Computed values

## orthorhombic As2 Cr1 Mo1(010) [Pmc2_1, no. 26], 12.5 Å film
v2-sregTM results
WF: 3.50 eV